1. amorphous InGaZnO$_{4}$ with a low mass density of 4.75 g cm⁻³, O atom (neighbours Zn at 1.97 Å (which has 4 O), In at 2.03 Å (4 O), In at 2.15 Å (6 O)), quenched sample no. 3, free of defects, convolved with a 1 eV broadening function, energies calibrated on the observed peak of ZnO: r2SCAN with half a core hole (remark: not checked against measurements; a learned potential made the glass) O K-edge absorption cross section at the 1st of 3 peaks 0.70 Mb, absolute height of the 2nd of 3 peaks in the oxygen K-edge absorption spectrum 1.01 Mb, O K-edge absorption cross section at the 3rd of 3 peaks 0.47 Mb
2. gas-phase reaction Zr(N(CH3)2)4 + SiH(NH2)3 → ZrH(N(CH3)2)3 + Si(NH2)3(N(CH3)2), second reactant: a molecular model of a hydride on nitride; surface modeled: silicon nitride: ωB97X-D3(BJ) r(Zr–N) of the reacting bond in the first reactant 2.05 Å, BO_Mayer(Zr–N) of the reacting bond in reactant 1 0.90, q$_{Hirshfeld}$(Zr) in the first reactant 0.67 e, second reactant's reacting Si–H bond length 1.49 Å, second-reactant Mayer bond order for the Si–H bond that undergoes reaction 0.95, Hirshfeld atomic charge q(Si) in the second reactant 0.42 e